Computed values

Compound & Space group & System & Method & Result \\
\hline
HfO2 & Pca21 & (100) surface, 7.9 Å film & PBE & ionization energy 7.05 eV \\
Ir1 La1 Si3 & I4mm, no. 107 & (100)-oriented surface, 4.3 Å thick layer & LDA & density of states within about 0.2 eV of the Fermi level 0.642 states/eV per atom \\
Co3 Nb1 & P6$_3$/mmc, no. 194 & (0001)-oriented surface, 8.3 Å thick layer & PBEsol & density of states within about 0.2 eV of the Fermi level 1.769 states/eV per atom \\
ordered Ta$_{0.5}$Nb$_{0.5}$VSe$_5$ & Cm, no. 8 & - & MACE-MPA-0+D3(BJ) (machine-learned potential) & formation energy -0.36 eV per atom \\
Be3 O4 Zn1 & Amm2, no. 38 & $\mathrm{N_{O}}$ (next to 4 Be), sublattice concentration 1/16 & PBE & net spin moment of the cell 0.999 μB; largest spin moment on one atom 0.500 μB \\
akimotoite (MgSiO$_3$) & R$\bar{3}$, no. 148 & (0001)-oriented surface, 9.1 Å thick layer & HSE06@PBE & electron affinity 0.89 eV \\
Hf3ZrO8 & Pmm2 & N substituting for O (site 3 of 6), 6.25% N & PBEsol & net spin moment of the cell 1 μB; largest spin moment on one atom 0.495 μB \\
ordered SnS$_{0.75}$Se$_{0.5}$Te$_{0.75}$ & Pm, no. 6 & $\mathrm{Cl_{Se}}$ (site 1 of 2), sublattice concentration 1/4 & rVV10 & density of states within about 0.4 eV of the Fermi level 0.296 states/eV per atom \\
Nb1 O4 Ti1 & - & (100) film, film thickness ca. 13 Å, Miller indices {110} in the underlying tetragonal lattice, S substitution at the outermost O positions & HSEsol & largest spin moment on one atom 0.215 μB \\
C5 Hf2 Ta3 & C2/m, no. 12 & neutral $\mathrm{V_{Ta}}$ (site 1 of 2), 30 atoms per supercell & r2SCAN & density of states within about 0.4 eV of the Fermi level 0.237 states/eV per atom \\
O6 Sn1 Sr2 Zr1 & I4/m, no. 87 & (100)-oriented surface, 11.6 Å thick layer & PBE & surface energy 1.05 J/m² \\
Al1 In2 Sb3 & P3m1, no. 156 & - & r2SCAN & lattice constant a 4.547 Å; lattice constant c 11.14 Å; density 5.179 g/cm³; mean distance to the nearest neighbour 2.752 Å; shortest distance between two atoms 2.671 Å \\